{"compound": "Th4AsP3", "space_group": "Im-3m", "system": "Sn substituting for As, 1 in 4", "method": "AM05", "N(E) within ~0.4 eV of EF [states/eV per atom]": 0.746}
{"compound": "Ti3Ta3Al2C4", "space_group": "P3m1", "system": "Ga substituting for Al (next to 6 Al and 6 Ta), 1 in 8", "method": "DFT-PBE", "N(E) within ~0.4 eV of EF [states/eV per atom]": 0.318}
{"compound": "ordered W0.5Mo0.5N", "space_group": "No. 156", "system": "C_N center (site 4 of 4), 1 in every 16 substituted", "method": "DFT (r2SCAN)", "N(E) within ~0.4 eV of EF [states/eV per atom]": 0.378}
{"compound": "ZrNbCN", "space_group": "P4/mmm", "system": "neutral Zr vacancy, under +3.6% of biaxial strain in the (001) plane (on the ordered crystal's own axes), 32-atom cell", "method": "DFT-PBEsol", "N(E) within ~0.4 eV of EF [states/eV per atom]": 0.362}
{"compound": "HfZrCO", "space_group": "R3m", "method": "DFT-PBEsol", "N(E) within ~0.4 eV of EF [states/eV per atom]": 0.290}
{"compound": "HfWO4", "space_group": "Pc", "method": "DFT (r2SCAN)", "N(E) within ~0.4 eV of EF [states/eV per atom]": 0.342}
{"compound": "ordered Zr0.5Ti0.5Si", "space_group": "No. 31", "system": "Ge_Si center (next to 2 Si, 3 Ti and 4 Zr), 1 in every 16 substituted", "method": "DFT (LDA)", "N(E) within ~0.4 eV of EF [states/eV per atom]": 0.378}
{"compound": "TiIrO4", "space_group": "No. 65", "system": "neutral Ti_Ir center, calculated in a cell of 24 atoms", "method": "LDA (VWN)", "N(E) within ~0.4 eV of EF [states/eV per atom]": 0.337}
{"compound": "ZrSiC2", "space_group": "No. 26", "system": "neutral V_C center (4-fold site), calculated in a cell of 32 atoms", "method": "DFT-PBE", "N(E) within ~0.4 eV of EF [states/eV per atom]": 0.170}
{"compound": "WMo2ReS8", "space_group": "No. 44", "method": "PBE+D3(BJ)", "N(E) within ~0.4 eV of EF [states/eV per atom]": 0.236}
{"compound": "SrCo2P2", "space_group": "No. 139", "system": "Sb_P center, 25% Sb doping", "method": "rSCAN", "N(E) within ~0.4 eV of EF [states/eV per atom]": 0.561, "DOS spin polarization near EF [%]": 24.42, "total magnetic moment per cell [Bohr magnetons]": 2.137, "largest single-site spin moment (m_max) [Bohr magnetons]": 0.558}
{"compound": "ordered Hf0.5Ti0.5N", "space_group": "No. 123", "system": "H_N center (next to 4 Hf and 2 Ti), 1-in-16 doping, with +2% equibiaxial strain parallel to (001)", "method": "DFT-PBE", "N(E) within ~0.4 eV of EF [states/eV per atom]": 0.420}